Simulation summary

Substitutional Gd on the Mo site in scheelite-type MoBaO$_{4}$ (1 out of 4) was studied in DFT (PBEsol), where its c lattice constant equals 12.41 Å, its average of the 4 shortest interatomic distances from the doping site equals 2.124 Å and its per-atom volume change ΔV/V$_{0}$ equals 2.216 %.
A neutral O vacancy (next to 1 Mg, 2 Sn and 1 Zn) in Sn$_{2}$Zn$_{3}$MgO$_{8}$ (C2/m) (calculated in a cell of 28 atoms) was studied in DFT (PBEsol), where its calculated maximum gap around the Fermi energy equals 0.915 eV and its calculated gap between the highest occupied and lowest unoccupied levels equals 0.915 eV.